## c-boron nitride, carbon on the boron site, charge 0, spin 1/2, about C3v symmetry, nucleus: B with 4 N at 1.55 to 1.60 Å, 2.56 Å from the atom with the most spin, mean of 6 alike
PBEsol on HSE06 geometries results
remark: this charge is never the stable one
¹¹B isotropic HFCC: 3.57 MHz
¹¹B anisotropic hyperfine constant b (A∥ = a + 2b): 1.02 MHz
nuclear quadrupole coupling constant of ¹¹B: 0.47 MHz
N↑ − N↓ in the atom's Voronoi cell: 0.011 electrons